DFT results

Calculations on ordered Sn₀.₁₂₅Si₀.₈₇₅ (space group R3, No. 146) (same cell size and shape as GeSi₇) with PBEsol yield a mean nearest-neighbor separation of 2.353 Å and a mean bond length between the Sn site and its 4 nearest neighbours of 2.576 Å.
With LDA, we obtain for Ta2O5 (space group Cmmm) (+3% shear strain between [010] and [100]) a mean nearest-neighbor separation of 1.923 Å, a minimum first-shell distance around O of 1.895 Å and a largest O–ligand distance in the first coordination shell of 2.177 Å.
Calculations on HfNbN2 (space group P-6m2) (on the lattice of HfZrN2) with r2SCAN yield a mean nearest-neighbor separation of 2.270 Å and a mean bond length between the Nb site and its 6 nearest neighbours of 2.262 Å.
With PBE, we obtain for Ga₆AsN₅ (space group P31m, No. 157) (biaxially strained by +1.6% in the (0001) plane, cell otherwise fixed) a mean nearest-neighbor separation of 2.035 Å, a minimum first-shell distance around N of 1.977 Å and a largest N–ligand distance in the first coordination shell of 2.105 Å.
Calculations on ordered Ge₁.₅Si₁.₅N₄ (space group Pm, No. 6) (biaxially strained by +1.5% in the (001) plane, cell otherwise fixed) with r2SCAN yield a mean nearest-neighbor separation of 1.781 Å, a minimum first-shell distance around Si of 1.739 Å and a largest Si–ligand distance in the first coordination shell of 1.802 Å.
With PBEsol, we obtain for Mo₄GaSe₈ (space group F4̄3m, No. 216) (biaxially strained by +1% in the (111) plane, cell otherwise fixed) (remark: doubtful: the cells may differ in a second way, such as a distortion that only some of them made, so their differences needn't come from the stated change) a mean nearest-neighbor separation of 2.446 Å, a minimum first-shell distance around Ga of 2.428 Å and a largest Ga–ligand distance in the first coordination shell of 2.432 Å.
Calculations on RbBe₂BO₃F₂ (space group R32, No. 155) (uniaxial [0001] strain of -3%, laterally clamped) with PBEsol yield a mean nearest-neighbor separation of 1.602 Å, a minimum first-shell distance around Rb of 2.801 Å and a largest Rb–ligand distance in the first coordination shell of 2.801 Å.
With PBEsol, we obtain for InNi₃ (space group I4/mmm, No. 139) (same cell size and shape as TaNi₃) a mean nearest-neighbor separation of 2.538 Å and a mean bond length between the In site and its 12 nearest neighbours of 2.563 Å.
Calculations on GaBNP (space group P3m1) (on the lattice of InBNP) with PBEsol yield a mean nearest-neighbor separation of 1.846 Å and a mean bond length between the Ga site and its 3 nearest neighbours of 2.061 Å.
With PBE, we obtain for rutile (TiO₂) (biaxially strained by +3% in the (001) plane, cell otherwise fixed) a mean nearest-neighbor separation of 1.969 Å, a minimum first-shell distance around O of 1.969 Å and a largest O–ligand distance in the first coordination shell of 2.087 Å.
Calculations on CsPbBr₂I (space group Amm2, No. 38) (uniaxial [100] strain of +3%, laterally clamped) with PBEsol yield a mean nearest-neighbor separation of 3.146 Å, a minimum first-shell distance around I of 3.133 Å and a largest I–ligand distance in the first coordination shell of 3.178 Å.
Calculations on ordered Zr₀.₁₂₅Ti₀.₈₇₅Si (space group Amm2, No. 38) (biaxially strained by -2.4% in the (100) plane, cell otherwise fixed) with PBEsol yield a mean nearest-neighbor separation of 2.562 Å, a minimum first-shell distance around Si of 2.507 Å and a largest Si–ligand distance in the first coordination shell of 3.007 Å.